Computed values

Co3Ir (space group Pmm2), +2% biaxial strain in the (001) plane
functional: PBE
net magnetic moment: 1.34 μB/atom

Co₄GeSi₃ (space group R3), under biaxial strain of +2% in the (0001) plane
functional: GFN1-xTB (tight binding)
volume: 11.8 Å³/atom